Calculated properties

DFT (LDA) predicts that Sc2AlGa3N6 (C2/m) (remark: doubtful) has a mean electron effective mass of 0.62 electron masses. PET-OMat-S+D3(BJ) (machine-learned potential) predicts that TiSnSi8C10 (R3m) has a volume of 11.1 Å³ per atom. DFT-PBEsol gives a (0001)-oriented slab of Sb (around 15 angstroms thick, outermost antimony swapped out for tin) a mean distance to the nearest neighbour of 2.928 Å, a height between the outermost atoms of 12.76 Å and a distance from a replaced site to the nearest atom of the rest of the film of 2.904 Å. DFT (r2SCAN) gives the (001) surface of ZrSi2 (Cmcm) (3.7 Å film) (remark: doubtful) a density of states within about 0.2 eV of the Fermi level of 0.522 states/eV per atom. DFT-PBEsol gives Sn2Ge5Si (R3m) a density of states within about 0.4 eV of the Fermi level of 0.075 states/eV per atom. DFT (r2SCAN) predicts that AgCuNiSn (Pm) has a density of states within about 0.4 eV of the Fermi level of 0.423 states/eV per atom. DFT-PBEsol gives the (001) surface plane of C49-TiSi2 (thickness t = 7.2 Å) (remark: doubtful: it includes the strain energy of another functional's geometry) a surface energy of 1.94 J/m². PET-OMat-S (machine-learned potential) predicts that an Ag substitutional on Zn in Mg4ZnO5 (R-3m) (1 out of 4) has a substitution energy of 3.58 eV. PBE+D3(BJ) predicts that a neutral native Sn interstitial in Sn2Pt2S7Se (P3m1) (pure-element reservoirs, 36-atom supercell) has a formation energy of 0.97 eV. PBE+D3(BJ) predicts that a Nb substitutional on vanadium in MoVS3Se (P3m1) (1 out of 4) has a density of states within about 0.4 eV of the Fermi level of 0.275 states/eV per atom, a spin polarisation near the Fermi level of -13.47 %, a net spin moment of the cell of 3.272 μB and a largest spin moment on one atom of 0.804 μB. MACE-MPA-0+D3(BJ) (machine-learned potential) gives YTaO4 (P21) a bulk modulus of 157 GPa. DFT-PBE gives the (11-20) surface of HgZnTe2 (P3m1) (6.8 Å film) an electron affinity of 3.91 eV. DFT-PBE gives a (11-20)-oriented slab of MgZn4S5 (film thickness ~8 Å, plane indexed on the ordered lattice) a lattice constant a of 6.725 Å, a lattice constant b of 16.04 Å, a mean distance to the nearest neighbour of 2.306 Å and a height between the outermost atoms of 6.318 Å. PET-OMat-S (machine-learned potential) gives a Ni substitutional on Fe in B2 FeCo (1 out of 16) a substitution energy of 0.20 eV. DFT-PBE gives the (11-20) surface plane of MoSi3C4 (P3m1) (thickness t = 6.2 Å) an ionization potential of 4.92 eV. SevenNet-0 (machine-learned potential) gives the (010) surface plane of Ga2AlAs3 (Imm2) (thickness t = 18.1 Å) a surface energy of 0.54 J/m². DFT-PBEsol gives ScAgCdAl (F-43m) a computed band gap of 0.00 eV. DFT (LDA) predicts that the (010) surface plane of marcasite-type FeP2 (thickness t = 8.4 Å) (remark: doubtful) has a work function of 5.43 eV. LAK predicts that MgCdCr4Se8 (F-43m) has a largest spin moment on one atom of 3.191 μB and an energy of mixing from CdCr2Se4 and MgCr2Se4 in the Fd-3m structure of 1.389 meV/atom. PBE+D3 predicts that GePb3C3Sn (Cm) has a density of states within about 0.4 eV of the Fermi level of 0.087 states/eV per atom. DFT (r2SCAN) predicts that LaNi2Si (R-3m) has a computed band gap of 0.00 eV. DFT-PBE predicts that a neutral Se vacancy in Cd2SSe (R-3m) (28-atom cell) has a density of states within about 0.4 eV of the Fermi level of 0.118 states/eV per atom. PBE+D3 predicts that the (110) surface plane of LiZn (Pm-3m) (thickness t = 4.3 Å) has a work function of 2.98 eV. DFT (r2SCAN) predicts that the neutral F interstitial in HInO2 (Pmn21) (pure-element reservoirs, 32-atom supercell) has a formation energy of 1.05 eV.